GaAl3Ni3 (R-3m) by r2SCAN -> mass per unit volume 5.911 g/cm3, average nearest-neighbor distance 2.459 Å, cell parameter a 8.030 Å, unit-cell edge length c 4.931 Å, Al–neighbour distance averaged over the 6 closest atoms 2.461 Å
ordered In0.5Al0.25Ga0.25Ag3 (I4/mmm) by r2SCAN -> mass per unit volume 9.547 g/cm3, average nearest-neighbor distance 2.881 Å, cell parameter a 8.312 Å, unit-cell edge length c 8.160 Å, Al–neighbour distance averaged over the 12 closest atoms 2.886 Å, Ga–neighbour distance averaged over the 12 closest atoms 2.903 Å
CoNi3Pt4 (I4/mmm) by PBEsol -> mass per unit volume 16.38 g/cm3, average nearest-neighbor distance 2.609 Å, cell parameter a 5.357 Å, unit-cell edge length c 7.176 Å, Co–neighbour distance averaged over the 12 closest atoms 2.632 Å, Ni–neighbour distance averaged over the 12 closest atoms 2.632 Å
Sc4Y2As3Te3 (P-1) by r2SCAN -> mass per unit volume 5.486 g/cm3, average nearest-neighbor distance 2.800 Å, cell parameter a 7.028 Å, unit-cell edge length b 7.032 Å, unit-cell edge length c 7.212 Å, Sc–neighbour distance averaged over the 6 closest atoms 2.885 Å
PtNiTa (Pmmn) by PBEsol -> mass per unit volume 16.88 g/cm3, average nearest-neighbor distance 2.640 Å, cell parameter a 3.675 Å, unit-cell edge length b 8.214 Å, unit-cell edge length c 5.669 Å, Ta–neighbour distance averaged over the 12 closest atoms 2.726 Å
Bi6Te7S (Cm) by r²SCAN+D3(BJ) -> mass per unit volume 7.704 g/cm3, average nearest-neighbor distance 3.000 Å, cell parameter a 26.90 Å, unit-cell edge length b 4.636 Å, unit-cell edge length c 7.547 Å, angle between the a and c axes of the conventional cell 93.68 degrees
BiPtAs (P2_13) by r2SCAN -> mass per unit volume 12.18 g/cm3, average nearest-neighbor distance 2.608 Å, cell parameter a 6.393 Å, Bi–neighbour distance averaged over the 4 closest atoms 2.762 Å
BiNiSrBaO6 (I-4m2) by r2SCAN -> mass per unit volume 7.380 g/cm3, average nearest-neighbor distance 2.131 Å, Ba–neighbour distance averaged over the 12 closest atoms 2.863 Å, Sr–neighbour distance averaged over the 12 closest atoms 2.863 Å
ordered Zr0.25Ti0.75O2 (Pm) by r2SCAN -> mass per unit volume 4.148 g/cm3, average nearest-neighbor distance 1.938 Å, cell parameter a 4.951 Å, unit-cell edge length b 3.050 Å, unit-cell edge length c 9.620 Å, angle between the a and c axes of the conventional cell 91.21 degrees
Al4GaInP2Sb4 (Cm) by HSE06 -> mass per unit volume 4.330 g/cm3, average nearest-neighbor distance 2.487 Å, cell parameter a 7.342 Å, unit-cell edge length b 12.68 Å, unit-cell edge length c 7.342 Å, angle between the a and c axes of the conventional cell 109.2 degrees
NiYAs (Cmcm) by PBEsol -> mass per unit volume 6.973 g/cm3, average nearest-neighbor distance 2.540 Å, cell parameter a 4.002 Å, unit-cell edge length b 6.945 Å, unit-cell edge length c 7.626 Å, Ni–neighbour distance averaged over the 12 closest atoms 3.046 Å
W2S5O (I4/mmm) by r2SCAN -> mass per unit volume 4.921 g/cm3, average nearest-neighbor distance 2.177 Å, cell parameter a 6.620 Å, unit-cell edge length c 8.378 Å, O–neighbour distance averaged over the 2 closest atoms 1.921 Å, S–neighbour distance averaged over the 2 closest atoms 2.331 Å
SnZr3Si (Cmmm) by r2SCAN -> mass per unit volume 6.724 g/cm3, average nearest-neighbor distance 2.769 Å, cell parameter a 10.51 Å, unit-cell edge length b 10.54 Å, unit-cell edge length c 3.748 Å, Sn–neighbour distance averaged over the 9 closest atoms 2.963 Å
Ba4Bi7Sb (P2/m) by PBEsol -> mass per unit volume 8.513 g/cm3, average nearest-neighbor distance 3.487 Å, cell parameter a 6.609 Å, unit-cell edge length b 6.673 Å, unit-cell edge length c 9.439 Å, angle between the a and c axes of the conventional cell 90.40 degrees
Sc8CoAu5Cu2 (I4/mmm) by PBEsol -> mass per unit volume 8.903 g/cm3, average nearest-neighbor distance 2.812 Å, cell parameter a 4.640 Å, unit-cell edge length c 26.52 Å, Au–neighbour distance averaged over the 8 closest atoms 2.879 Å, Co–neighbour distance averaged over the 8 closest atoms 2.810 Å
GaRu2Ni2Y4 (Cm) by r2SCAN -> mass per unit volume 6.873 g/cm3, average nearest-neighbor distance 2.650 Å, cell parameter a 10.33 Å, unit-cell edge length b 4.088 Å, unit-cell edge length c 9.103 Å, angle between the a and c axes of the conventional cell 110.5 degrees